Calculated properties

At the LAK ΔSCF on r²SCAN geometries level, an O atom (neighbours Zn at 1.94 Å (which has 4 O), Zn at 2.04 Å (4 O), In at 2.17 Å (6 O), In at 2.45 Å (4 O); 3.85 Å from the defect) at an O vacancy (charge 0; the missing O was bonded to 1 In and 2 Zn; nearest metals Zn at 1.7 Å, In at 1.8 Å, Zn at 2.3 Å, Zn at 3.4 Å and Zn at 3.5 Å) in amorphous oxide of In and Zn in the atomic ratio 1:1 (remark: not checked against measurements; a learned potential made the glass; the structure isn't a minimum in HSE06) shows an O 1s binding energy relative to the average for oxygen in the defect-free film of -0.43 eV. According to HSE06 ΔSCF on r²SCAN geometries, an O atom (neighbours Ga at 1.80 Å (which has 5 O), Zn at 2.00 Å (5 O), In at 2.12 Å (5 O); 3.04 Å from the defect) at an O vacancy (charge +2; the missing O was bonded to 2 Ga and 1 Zn; nearest metals Ga at 1.9 Å, Zn at 2.1 Å, Ga at 2.6 Å, Ga at 3.2 Å and Zn at 3.3 Å) in amorphous In-Ga-Zn oxide (In:Ga:Zn = 1:3:2) (remark: not checked against measurements; a learned potential made the glass; without the cell's charged background, about 0.2 eV higher per unit of positive charge) has an O 1s binding energy relative to the average for oxygen in the defect-free film of -0.18 eV.